When the B20 NiSi (001) surface (4.5-Å-thick slab) is calculated with r2SCAN meta-GGA (remark: doubtful: it includes the strain energy of another functional's geometry), the surface energy γ is 1.04 J m-2.

Experimentally, TiO2 (rutile, P42/mnm) has a mean surface energy of 2.2 J/m² (calorimetry). We ran RPBE on the (010) surface of baddeleyite-type TiO2 in P21/c (7.3 Å film) (remark: doubtful: it includes the strain energy of another functional's geometry) and found that its surface energy γ is 1.44 J m-2.